First-principles data

Q: What does GGA-PBEsol give for CSi<sub>4</sub> in Imma, No. 74 (remark: without LO-TO splitting)?
A: The highest-frequency Γ mode without LO–TO splitting is 774 cm-1.